Task: estimate the r2SCAN result for PrNi4In [F-43m].
Answer: density 9.08 g/cm³, energy above competing phases 31 meV/atom and states at Fermi level 0.58 per eV per atom

Task: estimate the r2SCAN result for LaNi2ThN4 [I-42m].
Answer: net magnetic moment 0.1 μB/atom

Q: What does r2SCAN give for Sr2PbHf2O7 [I4/mmm]?
A: The formation energy is -3.2 eV/atom.

Task: estimate the r2SCAN result for Na3VO4 [P-43n].
Answer: volume 14 Å³/atom